First-principles data

ZrAuAg (I4mm, No. 107) by MACE-MPA-0 (machine-learned potential) => formation energy per atom -0.34 eV/atom